First-principles data

HSE run on Nb3HfSi2C6 in P3m1, No. 156 finished: theoretical band gap = 0.0 eV